Simulation summary

Within CCSD(T)//ωB97X-D3(BJ), the gas-phase dissociative ionization e⁻ + B(NHMe)3 → B(NHMe)2 + NHMe⁺ (rearranged) + 2 e⁻ (remark: not checked against measurements) is found to have a minimum energy thermochemically required for the reaction at 0 K of 11.02 eV.

Within r2SCAN, an O atom (bonded to 2 In and 2 Zn; 3.75 Å from the defect) at an O vacancy holding one H (charge -1; as H on metal; the missing O was bonded to 3 In; nearest metals In at 1.5 Å, In at 2.2 Å, Ga at 2.5 Å, In at 2.7 Å and In at 3.5 Å) in amorphous In-Ga-Zn oxide (In:Ga:Zn = 3:1:2) (remark: such values missed their lab check; a learned potential made the glass; it may ionize in a larger cell; metals trap two of the electrons, and in HSE06 such forms are almost never as stable as charge +1; includes a lasting rearrangement of the glass) is found to have a ¹⁷O quadrupole coupling C_Q (eQV_zz/h) of -1.03 MHz and a η_Q of 0.80.

RuO4 adsorbed on a full inhibitor layer of 1,2,4-triazole (bound by triazole + NH2* → C2H2N3* + NH3; 3.4 per nm²), less one molecule per cell, on a-Si3N4 slab terminated by NH2 (4.3 nm⁻²) and NH (4.3 nm⁻²) (surface cell area 1.16 nm²) was studied in transition-state theory on r²SCAN+rVV10 (remark: not checked against measurements; one patch of a glass that a learned potential made; the slab has a lower form; with estimated vibrations), where its Arrhenius activation energy of molecular desorption at 250 °C equals 0.52 eV, its log10 of the frequency factor for molecular desorption in s⁻¹ at 250 °C equals 15.4, its log10 of the first-order rate constant for molecular desorption in s⁻¹ at 150 °C equals 9.2, its log10 of the first-order rate constant for molecular desorption in s⁻¹ at 250 °C equals 10.4 and its log10 of the first-order rate constant for molecular desorption in s⁻¹ at 350 °C equals 11.2.

gaseous InF3(OMe2)⁻ (doublet, in loosely held pieces, anion of: (dimethyl ether)trifluoroindium) was studied in ωB97X-D3(BJ), where its In Hirshfeld charge equals 0.37 e, its Hirshfeld (stockholder) charge of each F atom equals -0.42 e, its Hirshfeld spin density on In equals 0.78 and its Hirshfeld spin population on each F atom equals 0.07.

paired Y_Hf and V_O at the 180° DW on (010) in o-HfO2 (Pca2_1) (same sign of tetragonal distortion in both domains, no polar-layer offset, defect of charge +1 at fractional coordinates (0, 0, 0) and (0.25, -0.25, -0.25) of the paraelectric parent, 3-coordinated oxygen site, wall area 53 Å² per defect) was studied in LDA on r²SCAN+rVV10 geometries (remark: not checked against measurements; uncorrected for its images' field, which can attract the wall; the defect changes its form as the wall passes), where its defect energy offset between the two domains, magnitude equals 0.100 eV.

Within PBEsol on HSE06 geometries, the model's 8 Ga atoms bonded to five O in the amorphous InGaZnO4 in a stack of amorphous HfO2 on amorphous InGaZnO4 (remark: atoms' shifts narrowly missed their lab check; one small model of the interface) is found to have a mean initial-state Ga 2p BE shift vs. the mean line inside the a-InGaZnO4 of -0.17 eV, a minimum Ga 2p binding-energy shift in the initial-state approximation, referenced to the mean line inside the amorphous InGaZnO4 layer of -0.57 eV and a maximum Ga 2p binding-energy shift in the initial-state approximation, referenced to the mean in the amorphous InGaZnO4 interior of 0.20 eV.

Within PBE0-D3(BJ)/SMD//B3LYP-D4, HF2⁻-induced splitting of Si(OSiH3)2(OH)-OSiH3 (SiO2 model cluster) at its Si–O bond under aqueous conditions (3 additional explicit H₂O, etchant at 1 mol L⁻¹, associative reaction path) (remark: this method missed its lab check) is found to have a maximum Gibbs energy rise from the reactants or any minimum to a later transition state at 25 °C of 53.0 kJ mol⁻¹ and a base-10 logarithm of the per-bond Eyring rate in s⁻¹ at 25 °C and an etchant concentration of 1 mol L⁻¹ of 3.5.

Within transition-state theory on r²SCAN+rVV10, the reaction Si-H* + MoCp2H2 → Si-MoH(C5H5)2* + H2 (MoCp2H2 = bis(cyclopentadienyl)dihydridomolybdenum) on Si(100)-(2×1), with one H on each dimer atom (1.18 nm² cell, gas at 10 Pa) (remark: this method missed its lab check on sticking probabilities; with estimated vibrations) is found to have a base-10 logarithm of the per-site net rate in s⁻¹ at 150 °C, assuming no competing reactions of -14.9, a base-10 logarithm of the per-site net rate in s⁻¹ at 250 °C, assuming no competing reactions of -12.2, a base-10 logarithm of the per-site net rate in s⁻¹ at 350 °C, assuming no competing reactions of -10.3 and a base-10 logarithm of the per-site net rate in s⁻¹ at 450 °C, assuming no competing reactions of -9.0.

Within r²SCAN molecular dynamics, the carbon recoil atom in carbon (Fd-3m, #227) (E_PKA = 42.8 eV, one run, T = 0 K, 184 atoms, CN = 4 (C), initial velocity along [-1 -0.32 -0.49], 54° off the PKA→bonded neighbor vector, impact parameter b = 0.4 Å to C 2.9 Å ahead) is found to have a ΔE_pot at 24.88 fs (relative to the pristine crystal) of 35.32 eV, a ΔE_pot at 36.68 fs (relative to the pristine crystal) of 32.06 eV, a ΔE_pot at 53.62 fs (relative to the pristine crystal) of 31.26 eV, a ΔE_pot at 81.84 fs (relative to the pristine crystal) of 29.92 eV and a ΔE_pot at 120.42 fs (relative to the pristine crystal) of 29.07 eV.

Within r²SCAN ΔSCF on r²SCAN+rVV10 geometries, a Si atom (bonded to 2 N and 2 C) of intact adsorbed SiMe2(NMe2)2 on p(2×2)-O/Ir(111) (0.25 ML, fcc hollow) (coverage 0.98 × 10¹⁴ cm⁻²) (remark: its lab check passed, but had no case like this; the hole is probably overscreened in this small cell) is found to have a Si 2p3/2 binding energy (referenced to the Fermi level, calibrated to one measured line) of 100.94 eV.

Within PBEsol + non-self-consistent spin-orbit coupling on rescaled r²SCAN geometries, a free-standing 1.18 nm thick (001) film of NbAs (I41md) (8 atomic layers, unlike faces with the top one Nb-terminated, with 8.3 Cl atoms/nm² adsorbed in an ordered layer on the top face) is found to have a density of states at the Fermi energy per conductor atom of 0.500 states/(eV atom).

the gas-phase dissociative electron attachment e⁻ + SiMe3(Me-amd) → SiMe3⁻ + Me-amd (Me-amd: N,N'-dimethylacetamidinato) was studied in ωB97M-V//ωB97X-D3(BJ) (remark: not checked against measurements), where its minimum energy thermochemically required for the reaction at 0 K equals 3.27 eV.

Within ωB97M-V//r²SCAN+rVV10, the etch step (*O)3Si(OH) + HF(g) + HF(g) → (*O)2SiF(OH) + *OH + HF(g) (HF breaking the Si-O back bond, with a second HF as the proton's relay) on amorphous SiO2 with 4.1 OH per nm² (at a site where one Si atom starts bonded to O at 1.59, O at 1.61, O at 1.64, O at 1.65 Å, 1.45 nm² cell) (remark: not checked against measurements; one patch of a glass that a learned potential made; one site of one small amorphous model; the surface is metastable, as it has a lower form) is found to have a ΔE_co-ads of the two molecules prior to reaction (negative means binding) of -1.13 eV, an E_rxn, isolated reactants to isolated products of -0.15 eV, a reaction energy from the separated reactants to the separated products, at the best site found of -1.39 eV and an energy change from the separated reactants to the products as adsorbed, desorption not included of -0.46 eV.

Within r²SCAN + a Boltzmann size-effect model, B31 rhodium silicide ((011)-oriented single crystal, current direction [100], completely diffuse boundary scattering at the surfaces) (remark: not checked against measurements; its bulk resistivity comes from a calculation that missed its lab check) is found to have a thin-film resistivity at 295 K and 5 nm thickness of 441 μΩ cm, a thin-film resistivity at 295 K and 10 nm thickness of 342 μΩ cm and a thin-film resistivity at 295 K and 20 nm thickness of 291 μΩ cm.

Within r²SCAN+rVV10//rev-vdW-DF2, the reaction Ti(N(CH3)2)4* + H* → Ti(N(CH3)2)3* + HN(CH3)2* on Si-terminated TiSi(210) (axes b < c < a) (remark: the same calculation in rev-vdW-DF2 missed its lab check) is found to have an activation energy E_a (reference: reactants adsorbed separately) of 0.75 eV.

The reaction Al-O + NH3 → Al-NH2 + H-O of one molecule with one Al-O bond in amorphous-phase HfAl2O5 (attack at Al with 4 O nearest neighbors, breaking a typical 1.79 Å bond to O, which has 1 Al and 2 Hf neighbors and bond angles of 120° and 128° with that bond) was studied in rev-vdW-DF2 on r²SCAN+rVV10 geometries (remark: not checked against measurements; a learned potential made the glass; other bonds change too; the search is unsure in glasses with a metal), where its energy of the molecular precursor state relative to the gas-phase molecule plus the empty glass equals 0.34 eV.

Al(CH3)ClF* dissociation to AlClF* + CH3* on Al3Ti(110)-Al was studied in r²SCAN+rVV10//rev-vdW-DF2 (remark: the same calculation in rev-vdW-DF2 missed its lab check; the top lies below the separated reactants or products), where its activation energy from the adsorbed reactant equals 0.40 eV and its apparent activation energy relative to the gas-phase reactant equals -1.59 eV.

CH3CH(CH2)CH3 on the Al/Ni-terminated (110) surface of NiAl was studied in RPBE//rev-vdW-DF2 (remark: the same calculation in rev-vdW-DF2 missed its lab check), where its formation energy referenced to gas-phase CH4 and H2 equals 3.83 eV.

Within r²SCAN with HSE06 band edges + a polaron self-interaction correction, a beryllium dopant on an aluminum site (BeAl) in normal spinel magnesium aluminate (remark: this method missed its lab check on levels) is found to have a zero-phonon line (ZPL) for electron capture at q = 0 of 4.85 eV, a lattice relaxation energy for electron capture by the 0 charge state of 1.35 eV, an average phonon energy for electron capture in charge state 0 of 77 meV, a lower bound on the HR factor for electron capture at charge 0 of 17.4, a classical barrier for electron capture by multiphonon emission at a center of charge 0 of 2.28 eV and a full width at half maximum of the emission band at 300 K for electron capture at charge 0 of 0.80 eV.

Within one-shot HSE06 on r²SCAN+rVV10 orbitals and geometries, a free-standing (010) film of 12 cation layers cut from monoclinic (P21/c) ZrO2 (bare) (remark: not checked against measurements; the k-mesh can miss a band edge) is found to have an electron affinity from the bulk CBM, averaged over both surfaces of 3.48 eV.

Within r2SCAN, oxygen-vacancy–fluorine complex near the interface of an amorphous HfO2 film on amorphous In2O3 (5.4 Å from interface 1 on the amorphous HfO2 side) (remark: one site in one model; not checked against measurements) is found to have a dissociation energy for release of a free F atom, defect charge q = +1 in both initial and final states of 7.41 eV.

Within RPBE//r²SCAN+rVV10, dicarbonyl(methylcyclopentadienyl)(nitrosyl)molybdenum adsorbed on bare C54 TiSi2(001) surface (surface cell area 1.57 nm²) (remark: not checked against measurements; the adsorbed molecule has a nearly broken bond; the slab has a lower form) is found to have a molecular E_ads, negative for exothermic adsorption of -1.58 eV.

rhodium adatoms on the (111) face of rhodium (supercell area of 1.01 nm²) was studied in optB88-vdW//rev-vdW-DF2 (remark: not checked against measurements), where its E_f per adsorbate at 1.0 nm⁻² (average, referenced to bulk Rh) equals 1.47 eV and its E_f per adsorbate at 15.9 nm⁻² (average, referenced to bulk Rh) equals -0.01 eV.

A carbon–vacancy defect pair (CAl–VAl) in sapphire (alumina) (charge -1, spin 1/2, about C1 symmetry, nucleus: Al with 6 O at 1.84 to 1.98 Å, 1.87 Å from the atom with the most spin) was studied in PBEsol on HSE06 geometries, where its ²⁷Al C_Q equals -1.73 MHz and its N↑ − N↓ in the atom's Voronoi cell equals -0.003 electrons.